Computed values

a bilayer of PtSSe (Se-Pt-S from the bottom) on GaS midway between AbbA BcA and AbbA CaB stacking, sites lettered from the bottom, anions in capitals, strained to a common lattice
functional: rev-vdW-DF2
remark: not checked against measurements; sensitive to the choice of valence shells
total energy with respect to AbbA BcA stacking: 11.73 meV per unit cell
van der Waals gap (distance between facing atomic planes): 3.234 angstrom

bilayer of SnSSe (S-Sn-Se from the bottom) on GaSe in AbbA AbC stacking, sites lettered from the bottom, anions in capitals, strained to a common lattice
functional: optB86b-vdW
remark: not checked against measurements; sensitive to the choice of valence shells
total energy with respect to AbbA BcA stacking: 83.70 meV per unit cell
van der Waals gap (distance between facing atomic planes): 3.738 angstrom

0°-aligned CdCl2-on-GaSe heterobilayer in the AbbA CaB registry, sites lettered from the bottom, anions in capitals, strained to a common lattice
functional: r2SCAN+rVV10
remark: not checked against measurements
total energy with respect to AbbA BcA stacking: -0.94 meV per unit cell
van der Waals gap (distance between facing atomic planes): 3.158 angstrom
ΔV (top vacuum − bottom vacuum): 53.5 mV
interlayer shear frequency ω_S in the rigid-layer model: 14.7 cm^-1
rigid-layer breathing mode frequency: 27.9 cm^-1
interlayer electron transfer (bottom to top): -1.48 ×10¹² cm⁻²